Simulation summary

| Compound | Case | Functional | Remark | ⁷¹Ga C_Q [MHz] |
|---|---|---|---|---|
| InGaZnO<sub>4</sub> in a low-density amorphous state at 4.75 g/cm³ | Ga atom (bonded to 4 O; 2.32 Å from the defect) at interstitial H (charge -1; as a hydroxyl; nearest metals Zn at 2.3 Å, Ga at 2.3 Å, In at 2.6 Å, In at 2.8 Å and In at 2.8 Å) | LAK on r2SCAN geometries | such values missed their lab check; a learned potential made the glass; it may ionize in a larger cell; metals trap two of the electrons, and in HSE06 such forms are almost never as stable as charge +1; includes a lasting rearrangement of the glass | 12.6 |